At the MS0 level, a (100)-oriented ScZr₂In₃ surface in Cmmm, #65 (4.4 Å film) shows a density of states N(E) averaged over approximately EF ± 0.2 eV of 1.618 states/eV per atom.
According to r²SCAN+SOC, the (001) surface of Pt8PdAl2 in C2/m (11.9 Å film) has a density of states N(E) averaged over approximately EF ± 0.2 eV of 0.782 states/eV per atom.
According to vdW-DF3-opt2, a sheet of W₂N₃ (ditungsten trinitride) in P6₃/mmc, #194 (1 layer) has a density of states N(E) averaged over approximately EF ± 0.2 eV of 0.409 states/eV per atom.
According to r²SCAN+D3(BJ)-ATM, the (0001) surface of Pu2TaRh9 in P-3m1 (6.8 Å film) has a density of states N(E) averaged over approximately EF ± 0.2 eV of 1.659 states/eV per atom.
According to PBEsol, a (100)-oriented CoMnS₃ surface in P2₁/m, #11 (11.3 Å film) has a density of states N(E) averaged over approximately EF ± 0.2 eV of 0.550 states/eV per atom, a spin polarization near the Fermi level of 6.33 % and a maximum local spin moment of 2.617 μB.
According to LDA, a (100)-oriented MgPtIn surface in I4mm, #107 (8.7 Å film) has a density of states N(E) averaged over approximately EF ± 0.2 eV of 0.361 states/eV per atom.
According to r²SCAN, a (110)-oriented Y₅RhPd₄ surface in P4/mmm, #123 (7.3 Å film) has a density of states N(E) averaged over approximately EF ± 0.2 eV of 0.607 states/eV per atom.
At the r²SCAN level, a (112̄0)-oriented ordered Ca₂AgIn₀.₅Ga₀.₅ surface in R3̄m, #166 (13.0 Å film) shows a density of states N(E) averaged over approximately EF ± 0.2 eV of 0.602 states/eV per atom.